We ran HSE06 + spin-orbit coupling on the interface of In₀.₁₈₇₅Al₀.₁₂₅Ga₀.₆₈₇₅As with In₀.₃₁₂₅Ga₀.₆₈₇₅As₀.₀₆₂₅P₀.₉₃₇₅ on a (001) GaAs substrate and found that its barrier height for electrons going from In₀.₁₈₇₅Al₀.₁₂₅Ga₀.₆₈₇₅As to In₀.₃₁₂₅Ga₀.₆₈₇₅As₀.₀₆₂₅P₀.₉₃₇₅ is 0.279 eV, its barrier height for holes going from In₀.₁₈₇₅Al₀.₁₂₅Ga₀.₆₈₇₅As to In₀.₃₁₂₅Ga₀.₆₈₇₅As₀.₀₆₂₅P₀.₉₃₇₅ is 0.393 eV, its computed band gap Eg of In₀.₁₈₇₅Al₀.₁₂₅Ga₀.₆₈₇₅As is 1.23 eV and its computed band gap Eg of In₀.₃₁₂₅Ga₀.₆₈₇₅As₀.₀₆₂₅P₀.₉₃₇₅ is 1.90 eV. We ran r2SCAN on the Fe₈Co₂Ga (310) surface in C2/m, #12 and found that its surface energy σ is 2.52 J/m2. When trigonal TiS₂(0001) on top of tetragonal AlGaAs₂(001) [zincblende (100)] is calculated with r²SCAN+rVV10, the ideal work of separation is 0.393 J/m2, the d_min (film–substrate) is 2.41 Å and the interface dipole is 0.836 eV. When cubic InSb(110) on top of cubic Cu₃NbS₄(110) is calculated with r²SCAN+rVV10, the ideal work of separation is 0.628 J/m2, the d_min (film–substrate) is 2.45 Å and the interface dipole is 0.0715 eV. We ran r2SCAN on Ba₃Zr₂O₇ in I4/mmm, #139 and found that its incompressibility is 130 GPa. We ran r²SCAN+rVV10 on cubic BAs(110) on top of cubic Si(110), fit 2 and found that its ideal work of separation is 2.28 J/m2, its d_min (film–substrate) is 2.00 Å and its interface dipole is 0.467 eV. We ran r²SCAN+rVV10 on antifluorite Na₂Te(110) on top of cubic BaSnO₃(110) and found that its ideal work of separation is 1.07 J/m2, its d_min (film–substrate) is 2.16 Å and its interface dipole is -0.466 eV. We ran HSE06 + spin-orbit coupling on the interface of InAlN (In fraction 0.0625) with AlGaN (Al fraction 0.0625) on a (0001) Al₀.₀₆₂₅Ga₀.₉₃₇₅N substrate (remark: this method failed a lab check: barrier for holes) and found that its barrier height for holes going from In₀.₀₆₂₅Al₀.₉₃₇₅N to Al₀.₀₆₂₅Ga₀.₉₃₇₅N is -0.496 eV. When cubic TbHg(111) on top of tetragonal NaMgAs(001) is calculated with r²SCAN+rVV10, the d_min (film–substrate) is 3.02 Å and the interface dipole is 1.27 eV. When R-3m MoB2(10-14) on Fm-3m K2S(111) is calculated with r²SCAN+rVV10 (remark: this method failed a lab check: work of separation), the ideal work of separation is 0.603 J/m2. We ran r²SCAN+rVV10 on P41212 TeO2(110) on R-3m Sb2Te3(0001) and found that its ideal work of separation is 0.191 J/m2, its d_min (film–substrate) is 3.22 Å and its interface dipole is -0.0205 eV. When P31c Si3N4(10-10) on P-43m Cu3VS4(110) is calculated with r²SCAN+rVV10, the ideal work of separation is 1.74 J/m2, the d_min (film–substrate) is 1.87 Å and the interface dipole is 0.901 eV. We ran r²SCAN+rVV10 with HSE06 band edges on a bcc K(100) contact to cubic GaP(100), fit 2 (remark: this method failed a lab check: a barrier's change between two metals on one substrate) and found that its electron Schottky barrier is 1.03 eV and its hole Schottky barrier is 1.18 eV. When cubic CsPbBr₃(110) on top of orthorhombic AlInN₂(100) [wurtzite (11-20)] is calculated with r²SCAN+rVV10, the ideal work of separation is 0.738 J/m2, the d_min (film–substrate) is 2.38 Å and the interface dipole is -0.00756 eV. We ran r²SCAN+rVV10 on half-Heusler TmNiSb(110) on top of rhombohedral BiAlO₃(112̄0) and found that its d_min (film–substrate) is 2.08 Å. When a tetragonal CuAlS₂(110)/cubic BaF₂(111) junction, fit 2 is calculated with r²SCAN+rVV10 with HSE06 band edges, the barrier height for holes going from CuAlS₂ to BaF₂ is 4.58 eV and the barrier height for electrons going from BaF₂ to CuAlS₂ is -1.12 eV. We ran r2SCAN on the VSi₂/CdTe(001) interface and found that its interfacial energy γ is 1.62 J/m2. When the interface of In₀.₄₃₇₅Al₀.₁₂₅Ga₀.₄₃₇₅As with In₀.₂₅Ga₀.₇₅As₀.₈₁₂₅P₀.₁₈₇₅ on a (001) GaAs substrate is calculated with HSE06 + spin-orbit coupling, the barrier height for electrons going from In₀.₄₃₇₅Al₀.₁₂₅Ga₀.₄₃₇₅As to In₀.₂₅Ga₀.₇₅As₀.₈₁₂₅P₀.₁₈₇₅ is 0.0685 eV, the barrier height for holes going from In₀.₄₃₇₅Al₀.₁₂₅Ga₀.₄₃₇₅As to In₀.₂₅Ga₀.₇₅As₀.₈₁₂₅P₀.₁₈₇₅ is 0.0952 eV, the computed band gap Eg of In₀.₄₃₇₅Al₀.₁₂₅Ga₀.₄₃₇₅As is 1.00 eV and the computed band gap Eg of In₀.₂₅Ga₀.₇₅As₀.₈₁₂₅P₀.₁₈₇₅ is 1.17 eV. When the interface of In₀.₉₃₇₅Al₀.₀₆₂₅As₀.₆₈₇₅Sb₀.₃₁₂₅ with InAlSb (In fraction 0.125) on a (001) In₀.₁₂₅Al₀.₈₇₅Sb substrate is calculated with HSE06 + spin-orbit coupling, the barrier height for electrons going from In₀.₉₃₇₅Al₀.₀₆₂₅As₀.₆₈₇₅Sb₀.₃₁₂₅ to In₀.₁₂₅Al₀.₈₇₅Sb is 1.36 eV, the barrier height for holes going from In₀.₉₃₇₅Al₀.₀₆₂₅As₀.₆₈₇₅Sb₀.₃₁₂₅ to In₀.₁₂₅Al₀.₈₇₅Sb is 0.0487 eV, the computed band gap Eg of In₀.₉₃₇₅Al₀.₀₆₂₅As₀.₆₈₇₅Sb₀.₃₁₂₅ is 0.0800 eV and the computed band gap Eg of In₀.₁₂₅Al₀.₈₇₅Sb is 1.49 eV. We ran r²SCAN+rVV10 on orthorhombic Ru₄Si₃(010) on top of monoclinic TiS₃(001) and found that its d_min (film–substrate) is 2.35 Å and its interface dipole is -0.0119 eV. We ran r²SCAN+rVV10 on B₂₇-TiB(001) on top of rutile RuO₂(110), fit 2 and found that its ideal work of separation is 5.47 J/m2, its d_min (film–substrate) is 1.40 Å and its contact potential difference Φ(TiB) − Φ(RuO₂) is -1.58 eV. We ran r²SCAN+rVV10 on HfS₂ monolayer supported on Ir(111) and found that its energy per unit area to separate the interface into unrelaxed slabs is 1.25 J/m2, its interlayer distance is 2.21 Å, its contact work function is 5.60 eV and its vacuum-level shift ΔE_vac upon sheet adsorption is -0.358 eV. We ran r²SCAN+rVV10 with HSE06 band edges on I4/mmm Bi2O2Te(101) on R-3m KBiS2(11-20), fit 2 and found that its barrier height for holes going from Bi₂O₂Te to KBiS₂ is 1.14 eV and its barrier height for electrons going from KBiS₂ to Bi₂O₂Te is -0.349 eV. We ran r²SCAN+rVV10 on orthorhombic KNbO₃(100) on top of cubic MgSe(100), fit 2 and found that its ideal work of separation is 0.457 J/m2 and its d_min (film–substrate) is 2.14 Å. When a cubic Na₂S(111)/rhombohedral Bi₂Se₃(0001) junction is calculated with r²SCAN+rVV10 with HSE06 band edges, the barrier height for holes going from Na₂S to Bi₂Se₃ is 0.113 eV and the barrier height for electrons going from Bi₂Se₃ to Na₂S is 3.48 eV. We ran r²SCAN+rVV10 on Heusler Co₂FeGa(110) on top of monoclinic Ba₃As₁₄(010) (remark: this method failed a lab check: work of separation) and found that its ideal work of separation is 1.97 J/m2. When orthorhombic BaB₂Se₆(001) on top of half-Heusler DyNiSb(110) is calculated with r²SCAN+rVV10, the ideal work of separation is 1.18 J/m2, the d_min (film–substrate) is 2.39 Å and the interface dipole is 0.878 eV. When tetragonal CoPt(100) on top of monoclinic Ga₂Se₃(010) is calculated with r²SCAN+rVV10 (remark: this method failed a lab check: work of separation), the ideal work of separation is 1.98 J/m2. When P63/mmc MoSe2(0001) on Pm-3m SrTiO3(100) is calculated with r²SCAN+rVV10 with HSE06 band edges, the barrier height for holes going from MoSe₂ to SrTiO₃ is 1.70 eV and the barrier height for electrons going from SrTiO₃ to MoSe₂ is -0.232 eV. When rhombohedral Ni₃C(011̄2) on top of fcc Au(111) is calculated with r²SCAN+rVV10, the ideal work of separation is 3.22 J/m2, the d_min (film–substrate) is 2.53 Å and the contact potential difference Φ(Ni₃C) − Φ(Au) is -0.270 eV. We ran r2SCAN on ZrMoP in P6̄2m, #189 and found that its total magnetic moment per atom is 0.00 μB per atom. We ran r2SCAN on Ca₂Sn₃O₈ in R3̄m, #166 and found that its formation energy per atom is -2.33 eV atom⁻¹.